{"compound": "monoclinic NiRuTe4", "space_group": "P2_1/c, no. 14", "method": "r2SCAN", "formation energy per atom [eV per atom]": -0.26}